With DFT-r2SCAN, we obtain for Sc4PdPt3 (P4/mmm) a plasma frequency of 6.30 eV, a rms Fermi velocity of 6.98 ×10⁵ m/s, a resistivity times mean free path of 8.90 ×10⁻¹⁶ Ω m², a lowest plasma frequency of 6.28 eV, a highest plasma frequency of 6.34 eV and a resistivity times mean free path along best axis of 8.68 ×10⁻¹⁶ Ω m².
Calculations on Pd4PtAu5 (P-1) with DFT-r2SCAN yield a plasma frequency of 4.68 eV, a rms Fermi velocity of 4.63 ×10⁵ m/s, a resistivity times mean free path of 12.7 ×10⁻¹⁶ Ω m², a lowest plasma frequency of 3.99 eV, a highest plasma frequency of 5.15 eV and a resistivity times mean free path along best axis of 11.1 ×10⁻¹⁶ Ω m².